Computed values

With r2SCAN on HSE06 geometries, we obtain for a substitutional Pt dopant (PtSi) in diamond cubic Si (charge +1, spin 1/2, about C3v symmetry, nucleus: Si with 4 Si at 2.35 to 2.37 Å, 7.79 Å from the atom with the most spin, mean of 3 alike) (remark: the isotropic part lacks core polarization) a ²⁹Si isotropic hf coupling (Axx + Ayy + Azz)/3 of -11.7 MHz and an A_dip(²⁹Si) (A∥ = A_iso + 2A_dip) of -2.08 MHz.

Calculations on the complex formed by a Si-site vacancy and a P-on-Si substitution (VSi–PSi) in zincblende SiGe (an ordered alloy, charge 0, spin 1/2, about C1 symmetry, nucleus: Si with 4 Ge at 2.40 to 2.49 Å, 5.81 Å from the atom with the most spin) with HSE06 (remark: the ground state is unsure; the isotropic part lacks core polarization) yield a ²⁹Si isotropic hf coupling (Axx + Ayy + Azz)/3 of -31.2 MHz and an A_dip(²⁹Si) (A∥ = A_iso + 2A_dip) of -4.98 MHz.

Calculations on a C-on-O substitution (CO) in low quartz (SiO2) (charge +1, spin 1/2, about C1 symmetry, nucleus: Si with 3 O at 1.61 to 1.64 Å and 1 C at 1.85 Å, 1.85 Å from the atom with the most spin) with DD-PBE0 on HSE06 geometries (remark: this charge is never the stable one; the isotropic part lacks core polarization) yield a ²⁹Si isotropic hf coupling (Axx + Ayy + Azz)/3 of 39.4 MHz and an A_dip(²⁹Si) (A∥ = A_iso + 2A_dip) of -2.78 MHz.

With PBEsol on HSE06 geometries, we obtain for the complex formed by a C-site vacancy and a Ti-on-Si substitution (VC–TiSi) in 4H-SiC (4H polytype, charge +1, spin 1/2, on the hexagonal site of C and the quasi-cubic site of Si, about Cs symmetry, nucleus: Si with 3 C at 1.86 to 1.87 Å, 2.82 Å from the atom with the most spin) (remark: the isotropic part lacks core polarization) a ²⁹Si isotropic hf coupling (Axx + Ayy + Azz)/3 of -82.8 MHz and an A_dip(²⁹Si) (A∥ = A_iso + 2A_dip) of -20.3 MHz.